Calculated properties

| Formula | Symmetry | Case | Method | Remark | Result |
|---|---|---|---|---|---|
| 4H-SiC | P6₃mc | complex formed by substitutional oxygen on the carbon site and substitutional arsenic on the silicon site, energetically preferred configuration in each charge state | HSE06 | not checked against measurements | (2+/+) level relative to the valence band maximum 0.58 eV; linear pressure coefficient of ε(+2/+1) − E_VBM 4 meV/GPa; pressure coefficient of E_C − ε(+2/+1) -2 meV/GPa |
| alpha-Si₃N₄ | - | substitutional hydrogen on the nitrogen site, lattice site of multiplicity 2 and Wyckoff letter a, bonded to 3 Si, bond lengths averaging 1.73 Å | G0W0@r2SCAN + r2SCAN relaxation energies | a charge may not be stable; an unsure finite-size correction; the carriers may be the host's own; the host's gap may be too narrow; not converged with the cell's size; not checked against measurements | (2−/4−) level relative to the valence band maximum 6.29 eV |
| Si | - | complex formed by a substitutional indium dopant and a substitutional gold dopant, net magnetization 1 μB (q = -1), 0 μB (q = -2) | DD-r2SCAN | - | (−/2−) level relative to the valence band maximum 1.09 eV; (−/2−) level's depth below the conduction band minimum 0.06 eV |
| bixbyite In₂O₃ | - | interstitial nickel atom | G0W0@r2SCAN + r2SCAN relaxation energies | a lower state may be missing; less sure for a partly filled d or f shell; a charge may not be stable; an unsure finite-size correction; the carriers may be the host's own; the host's gap may be too narrow; not converged with the cell's size; not checked against measurements | (4+/3+) level relative to the valence band maximum 0.18 eV |
| an adatom of Au on free-standing monolayer antimonene (buckled honeycomb) | - | - | r2SCAN+rVV10 + spin-orbit coupling | such values missed their lab check | (+/0) level relative to the valence band maximum -0.26 eV; (+/0) level's depth below the conduction band minimum 1.49 eV; Fermi-level position of the +1/0 charge-state transition, with the vacuum level as zero -5.06 eV; (0/−) level relative to the valence band maximum 0.73 eV; (0/−) level's depth below the conduction band minimum 0.50 eV; Fermi-level position of the 0/-1 charge-state transition, with the vacuum level as zero -4.07 eV |
| HfO2 | Pca21 | C on O's site, in its lowest form at each charge | HSE06 | not checked against measurements | (−/2−) level relative to the valence band maximum 3.10 eV; linear pressure coefficient of ε(-1/-2) − E_VBM 19 meV/GPa; pressure coefficient of E_C − ε(-1/-2) -11 meV/GPa |
| h-BN | P63/mmc | interstitial Pd | HSE06 | a lower state may be missing; less sure for a partly filled d or f shell; a charge may not be stable; the host's gap may be too narrow; this method missed its lab check | (2+/+) level relative to the valence band maximum 0.08 eV; (2+/+) level's depth below the conduction band minimum 5.44 eV |
| m-ZrO₂ | - | interstitial chromium atom | r2SCAN with HSE06 band edges | a lower state may be missing; less sure for a partly filled d or f shell; the host's gap may be too narrow | (2+/+) level relative to the valence band maximum 3.54 eV; (2+/+) level's depth below the conduction band minimum 1.67 eV |
| an adatom of Ni on free-standing monolayer GaS | - | - | r2SCAN+rVV10 | the same atoms are lower as another defect; such values missed their lab check | (0/−) level relative to the valence band maximum 2.88 eV; (0/−) level's depth below the conduction band minimum -0.07 eV; Fermi-level position of the 0/-1 charge-state transition, with the vacuum level as zero -3.62 eV |
| MgO | - | substitutional niobium on the magnesium site, energetically preferred configuration in each charge state | r2SCAN | not checked against measurements | (3+/2+) level relative to the valence band maximum 2.00 eV; linear pressure coefficient of ε(+3/+2) − E_VBM -23 meV/GPa; pressure coefficient of E_C − ε(+3/+2) 84 meV/GPa |
| W on Se's site beside a vacancy of Se in the same plane in free-standing monolayer 2H-WSe2 | - | - | r2SCAN+rVV10 | such values missed their lab check | (2+/+) level relative to the valence band maximum -0.62 eV; (2+/+) level's depth below the conduction band minimum 2.32 eV; Fermi-level position of the +2/+1 charge-state transition, with the vacuum level as zero -5.96 eV; (+/0) level relative to the valence band maximum 0.21 eV; (+/0) level's depth below the conduction band minimum 1.49 eV; Fermi-level position of the +1/0 charge-state transition, with the vacuum level as zero -5.14 eV |
| monoclinic Al₇BN₈ | Cm | substitutional ruthenium on the boron site, atomically ordered alloy | HSE06 | less sure for a partly filled d or f shell; the host's gap may be too narrow | (−/2−) level relative to the valence band maximum 3.94 eV; (−/2−) level's depth below the conduction band minimum 1.11 eV |
| GaN | - | complex formed by an interstitial fluorine atom and substitutional aluminum on the gallium site, energetically preferred configuration in each charge state | HSE06 | not checked against measurements | (+/−) level relative to the valence band maximum 0.72 eV; linear pressure coefficient of ε(+1/-1) − E_VBM -10 meV/GPa; pressure coefficient of E_C − ε(+1/-1) 48 meV/GPa |
| monoclinic ordered Hf₀.₅Zr₀.₅O₂ | Pc | complex formed by substitutional nitrogen on the oxygen site and substitutional carbon on the oxygen site, atomically ordered alloy, global-minimum geometry for each charge state q | r2SCAN | its two charges lie on unlike sites or axes; not checked against measurements | (3+/+) level relative to the valence band maximum 2.11 eV; linear pressure coefficient of ε(+3/+1) − E_VBM -7 meV/GPa; pressure coefficient of E_C − ε(+3/+1) 20 meV/GPa |
| cubic Sc₂O₃ | - | substitutional boron on the oxygen site | HSE06 | a charge may not be stable; the host's gap may be too narrow | (4+/3+) level relative to the valence band maximum 3.10 eV; (4+/3+) level's depth below the conduction band minimum 2.61 eV |
| α-Al₂O₃ | R3̄c | complex formed by an oxygen vacancy and substitutional germanium on the aluminum site, energetically preferred configuration in each charge state | HSE06 | not checked against measurements | (+/0) level relative to the valence band maximum 5.74 eV; linear pressure coefficient of ε(+1/0) − E_VBM 25 meV/GPa; pressure coefficient of E_C − ε(+1/0) 26 meV/GPa |
| GaAl7N8 | Cm | W on Ga's site, an ordered alloy | r2SCAN with HSE06 band edges | spin-orbit coupling matters here, and is left out; less sure for a partly filled d or f shell; an unsure finite-size correction; the host's gap may be too narrow | (3+/2+) level relative to the valence band maximum 1.70 eV; (3+/2+) level's depth below the conduction band minimum 3.53 eV |
| wurtzite BeO | P63mc | interstitial H | HSE06 | the host's gap may be too narrow | (+/−) level relative to the valence band maximum 5.50 eV; (+/−) level's depth below the conduction band minimum 4.06 eV |
| extra ruthenium atom in fluorosilicate glass (SiOF) with F content of 7% | - | average of the lowest-energy sites of the cells | r2SCAN | not checked against measurements; the glass is a bond-switching model | (2+/+) level relative to the valence band maximum 1.37 eV; (+/0) level relative to the valence band maximum 3.73 eV; (0/−) level relative to the valence band maximum 4.69 eV |
| a vacancy of W beside a vacancy of S in free-standing monolayer 2H-WS2 | - | - | r2SCAN+rVV10 | such values missed their lab check | (−/2−) level relative to the valence band maximum 2.16 eV; (−/2−) level's depth below the conduction band minimum -0.19 eV; Fermi-level position of the -1/-2 charge-state transition, with the vacuum level as zero -3.79 eV |
| an extra Ba atom in organosilicate glass (SiCOH) with CH2 as a quarter of its bridges | - | mean over cells' lowest sites | DD-PBE0 on r2SCAN geometries | not checked against measurements; the glass is a bond-switching model | (2+/0) level relative to the valence band maximum 5.35 eV |
| Si2ON2 | Cmc21 | Au on Si's site | G0W0@r2SCAN + r2SCAN relaxation energies | spin-orbit coupling matters here, and is left out; less sure for a partly filled d or f shell; the host's gap may be too narrow; a doubtful quasiparticle; not converged with the cell's size; not checked against measurements | (0/−) level relative to the valence band maximum 2.52 eV |
| alpha-quartz SiO₂ | - | substitutional lithium on the silicon site | r2SCAN with HSE06 band edges + a polaron self-interaction correction | an unsure finite-size correction; the host's gap may be too narrow; the carriers probably lie mostly on the host's atoms | (2−/3−) level relative to the valence band maximum 5.73 eV; (2−/3−) level's depth below the conduction band minimum 2.07 eV |
| interstitial Ru in amorphous Si₄O₅N₂ | - | average of the lowest-energy sites of the cells | PBEsol on r2SCAN geometries | not checked against measurements; a learned potential made the glass | (+/0) level relative to the valence band maximum 1.26 eV; (0/−) level relative to the valence band maximum 2.35 eV |
| an extra In atom in amorphous silicon oxycarbide with 9% C and no H | - | mean over cells' lowest sites | r2SCAN | not checked against measurements; the glass is a bond-switching model; charge or spin leaves the guest in some cells | (+/0) level relative to the valence band maximum 3.78 eV |
| tetragonal SnO | - | substitutional rhenium on the tin site | HSE06 | an unsure finite-size correction; spin-orbit coupling matters here, and is left out; less sure for a partly filled d or f shell; a charge may not be stable; this method missed its lab check | (+/0) level relative to the valence band maximum 0.09 eV; (+/0) level's depth below the conduction band minimum 0.25 eV |
| rhombohedral GaInZnO₄ | R3m | substitutional nitrogen on the oxygen site, lattice site of multiplicity 3 and Wyckoff letter a, bonded to 3 Ga, bond lengths averaging 1.91 Å | HSE06 | the host's gap may be too narrow; not checked against measurements | (0/−) level relative to the valence band maximum 2.30 eV; (0/−) level's depth below the conduction band minimum 0.74 eV |